Compound, Symmetry, Functional, Result, experiment
perovskite YVO3, No. 62, r2SCAN+U, volumetric mass density 5.53 g/cm3; decomposition energy (negative if stable) -51 meV atom⁻¹, -
chromium disilicide (CrSi2), No. 139, r2SCAN, volumetric mass density 5.16 g/cm3; decomposition energy (negative if stable) -123 meV atom⁻¹; cohesive energy 4.54 eV atom⁻¹; total DOS at the Fermi energy 0.05 per eV per atom, "CrSi2 (C40, P6222): density = 4910 kg/m³"
K2SbCl6, P-1, r2SCAN, volumetric mass density 2.57 g/cm3; decomposition energy (negative if stable) 10 meV atom⁻¹; cohesive energy 2.88 eV atom⁻¹, -
Mg2 Pt2 Sn1, No. 156, PBE, volumetric mass density 9.60 g/cm3; cohesive energy 4.17 eV atom⁻¹; total DOS at the Fermi energy 0.43 per eV per atom, -
Bi2O2S, Pnnm, r2SCAN, volumetric mass density 8.87 g/cm3; decomposition energy (negative if stable) -29 meV atom⁻¹; cohesive energy 3.68 eV atom⁻¹, -
B1 lead sulfide, -, r2SCAN+rVV10, volumetric mass density 7.58 g/cm3; cohesive energy 3.76 eV atom⁻¹, "density = 7.6 g/cm³ (cubic, 298 K), cohesive energy = 574.2 kJ/mol (standard enthalpy of atomisation at 298 K)"
F6 Sn1 Zr1, No. 148, r2SCAN+U, volumetric mass density 3.25 g/cm3; decomposition energy (negative if stable) 82 meV atom⁻¹, F6 Sn1 Zr1 (phase not stated): density = 4.21 g/cm³ (298 K)
FeRuSi2, Fm-3m, r2SCAN, volumetric mass density 7.77 g/cm3; decomposition energy (negative if stable) 83 meV atom⁻¹; cohesive energy 5.47 eV atom⁻¹; total DOS at the Fermi energy 0.08 per eV per atom, -
Br5 Pb2 Rb1, No. 140, PBE, volumetric mass density 5.30 g/cm3; decomposition energy (negative if stable) 10 meV atom⁻¹; cohesive energy 2.85 eV atom⁻¹, -
K1 S3 Sb1, No. 15, r2SCAN+rVV10, volumetric mass density 2.87 g/cm3; cohesive energy 3.15 eV atom⁻¹, -
NaNiF3, Pnma, r2SCAN, volumetric mass density 4.11 g/cm3; cohesive energy 4.25 eV atom⁻¹, -
CaBe2As2, P-3m1, r2SCAN, volumetric mass density 3.92 g/cm3; cohesive energy 3.84 eV atom⁻¹, -